rev-vdW-DF2//r2SCAN+rVV10 run on bare C54-TiSi2(001), reaction [C2H6N]* + Ru(tmm)(CO)3 → [C2H6N]Ru(tmm)(CO)2* + CO (Ru(tmm)(CO)3 = tricarbonyl(trimethylenemethane)ruthenium) at a full inhibitor layer of bis(dimethylamino)dimethylsilane (bound by SiMe2(NMe2)2 → SiC4H12N* + C2H6N*; 1.3 per nm²), 1.57 nm² cell (remark: not checked against measurements; a higher saddle may lie on the way; from a constrained structure, not a true saddle; the constraint may raise the top; the slab has a lower form; the true top may be higher) finished: activation barrier from the adsorbed state = 3.92 eV
r2SCAN+rVV10 run on bare TiN(100) surface, reaction [C4H9S]* + MoO2(acac)2 → acac* + [C4H9S]MoO2(acac) (MoO2(acac)2 = bis(acetylacetonato)dioxomolybdenum) at a full inhibitor layer of butanethiol (bound by BuSH → C4H9S* + ½ H2; 5.6 per nm²), less one molecule per cell,, 1.78 nm² periodic slab model (remark: not checked against measurements; a higher saddle may lie on the way; a structure isn't fully relaxed; from a constrained structure, not a true saddle; its electronic state is in doubt; the reference layer relaxed to a lower form) finished: activation barrier from the adsorbed state = 2.68 eV
optB88-vdW//r2SCAN+rVV10 run on bare W(110), reaction C4H9S* + NH3 → BuSH + NH2* at a full inhibitor layer of butanethiol (bound by BuSH → C4H9S* + ½ H2; 6.1 per nm²), 1.48 nm² cell (remark: r2SCAN+rVV10 missed its lab check on layers' densities and losses; includes a rearrangement of the surface) finished: activation barrier from the adsorbed state = 1.37 eV
HSE06-D3(BJ)//r2SCAN+rVV10 run on β-Si3N4(0001) with 6.0 OH and 6.0 NH per nm², carrying the product of O-H* + Ru(cymene)(chd) → O-Ru(cymene)(chd·H)*, reaction Ru(cymene)(chd·H)* + H2 → Ru(chd·H)(H2)* + cymene, 1.50 nm² periodic slab model (remark: not checked against measurements; a lower path may exist; from a constrained structure, not a true saddle; the slab has a lower form) finished: activation barrier from the adsorbed state = 1.38 eV, apparent barrier (transition state vs. separated reactants) = 1.27 eV
optB88-vdW//r2SCAN+rVV10 run on clean Mo(110), reaction C4H7O* + H2 → C4H8O + H* at a full inhibitor layer of butanoic acid (bound by nPrCOOH → C4H7O* + O* + ½ H2; 3.9 per nm²), 1.54 nm² periodic slab model (remark: r2SCAN+rVV10 missed its lab check on layers' densities and losses; the top comes before the co-reactant splits) finished: activation barrier from the adsorbed state = 0.25 eV, apparent barrier (transition state vs. separated reactants) = 0.37 eV
rev-vdW-DF2//r2SCAN+rVV10 run on bare W-terminated WC(0001), reaction Ru(EtCp)2 → C14H17Ru* + H* (by C-H scission; Ru(EtCp)2 = bis(ethylcyclopentadienyl)ruthenium) at a full inhibitor layer of (dimethylamino)trimethylsilane (bound by SiMe3(NMe2) → SiC4H12N* + CH3*; 1.1 per nm²), 0.88 nm² periodic slab model (remark: not checked against measurements; an unconfirmed saddle; crowded by its periodic images) finished: activation barrier from the adsorbed state = 0.78 eV
r2SCAN+rVV10 run on hydroxylated (-111) surface of monoclinic HfO2 with terminal and bridging OH coverages of 2.3 and 2.3 nm⁻², respectively, reaction Mo(CO)6 → MoC6O6* (in which the surface's O-H bond parts), 1.31 nm² periodic slab model (remark: this method missed its lab check on barriers) finished: activation barrier from the adsorbed state = 0.58 eV, apparent barrier (transition state vs. separated reactants) = -0.35 eV
optB88-vdW//r2SCAN+rVV10 run on a-TiO2 (4.1 OH/nm²) bearing O-MoOCl3* from O-H* + MoOCl4 → O-MoOCl3* + HCl, reaction MoOCl3* + H2 → MoHOCl2* + HCl, 1.46 nm² periodic slab model (remark: not checked against measurements; an unconfirmed saddle; one patch of a glass that a learned potential made) finished: activation barrier from the adsorbed state = 0.78 eV, apparent barrier (transition state vs. separated reactants) = 0.70 eV